When spinel MnFe₂O₄ (space group Fd-3m) is calculated with r2SCAN+U, the bulk modulus is 172 GPa. Experimentally, it has a bulk modulus of 185 GPa (spinel).

We ran r2SCAN+rVV10 on CsPrF₄ (space group R-3m) and found that its bulk modulus is 50 GPa.

We ran r²SCAN on RbCu₄P₂ (space group R-3m) and found that its bulk modulus is 70 GPa.

We ran r²SCAN on WNi6Sn (space group Pmm2) and found that its bulk modulus is 225 GPa.

When BaPdPt₂ (space group R-3m) is calculated with r²SCAN, the bulk modulus is 123 GPa.

We ran r²SCAN on GaAsSe (space group R-3m) and found that its bulk modulus is 22 GPa.

When KNi₄Sc₁₆Ge₄Te₁₆ (space group P-6m2) is calculated with r2SCAN+rVV10, the bulk modulus is 31 GPa.

When CsLuO₂ (space group R-3m) is calculated with r2SCAN+rVV10, the bulk modulus is 97 GPa.

We ran r²SCAN on ZnMo2O7 (space group P21) and found that its bulk modulus is 15 GPa.

We ran r²SCAN on RbCuGaAlS₄ (space group C2/c) and found that its bulk modulus is 46 GPa.

We ran r2SCAN+rVV10 on Cs3LaThSnS6 (space group P6322) and found that its bulk modulus is 41 GPa.

When LaPdPt₂ (space group R-3m) is calculated with PBEsol, the bulk modulus is 165 GPa.

We ran r²SCAN on W₅Re₂C₇ (space group C2) and found that its bulk modulus is 415 GPa.

When Zr₂NbSi₂ (space group P4/mbm) is calculated with r²SCAN, the bulk modulus is 159 GPa.

When FeSiAsP (space group Pnma) is calculated with r²SCAN, the bulk modulus is 142 GPa.

When Ti2TcSi2 (space group P4/mbm) is calculated with r²SCAN, the bulk modulus is 185 GPa.

When Li₂BaMg₂SiTe₂ (space group R-3m) is calculated with r²SCAN, the bulk modulus is 38 GPa.

When Mg3Ni4ScTi8O24 (space group R3) is calculated with r²SCAN, the bulk modulus is 191 GPa.

We ran r2SCAN+rVV10 on BaHf₂SnS₆ (space group Pmc2₁) and found that its bulk modulus is 43 GPa.

When Hf5FeSb2 (space group I4/mcm) is calculated with r²SCAN, the bulk modulus is 120 GPa.

We ran r²SCAN on MgAl₆O₁₀ (space group Cm) and found that its bulk modulus is 207 GPa.

When MnRh₂ZnSb (space group I4/mmm) is calculated with r²SCAN, the bulk modulus is 122 GPa.

When BaHf₆N₈ (space group P2/m) is calculated with r2SCAN+rVV10, the bulk modulus is 170 GPa.

When K₆Cu₃MnTa₂Se₄S₈ (space group Fddd) is calculated with r²SCAN, the bulk modulus is 21 GPa.